amorphous InGaZnO4 of low density (5.24 g/cm³), O atom (bonded to 2 In, 1 Ga and 1 Zn; 3.88 Å from the defect) at interstitial H (charge -1; as H on metal; nearest metals Zn at 1.6 Å, Zn at 1.7 Å, Ga at 2.7 Å, Zn at 3.1 Å and In at 3.1 Å); LAK on r²SCAN geometries (remark: such values missed their lab check; a learned potential made the glass; usually not the lowest form at this charge; the sign means little, as η is near 1); NQCC C_Q for ¹⁷O -2.69 MHz